- CuAlGeS4 [No. 82], at a temperature of 600 K: DFT (r2SCAN) a-axis phonon thermal conductivity κph 3.8 W m-1 K-1, b-axis lattice thermal conductivity 3.8 W m-1 K-1, κph ∥ c 5.0 W m-1 K-1
- BiSnBS4 [No. 4]: r2SCAN+rVV10 mean on-site interatomic force constant (IFC) for Bi 122 N/m, mean on-site interatomic force constant (IFC) for Sn 73 N/m, mean on-site interatomic force constant (IFC) for B 313 N/m, mean on-site interatomic force constant (IFC) for S 151 N/m
- 3R-WS2 [R3m], at 600 K: r2SCAN+rVV10 heat-carrier mean free path (median) 150 nm, median vg of heat-carrying phonons 2.9 km/s, median lifetime of heat-carrying phonons 31 ps
- GdFeO3-type lanthanum titanium trioxide: r2SCAN+U rms displacement of La along the a axis at 298 K 0.080 angstrom, u_rms(La) along b at 298 K 0.076 angstrom, u_rms,∥c(La, 298 K) 0.074 angstrom, rms displacement of Ti along the a axis at 298 K 0.064 angstrom, u_rms(Ti) along b at 298 K 0.061 angstrom, u_rms,∥c(Ti, 298 K) 0.060 angstrom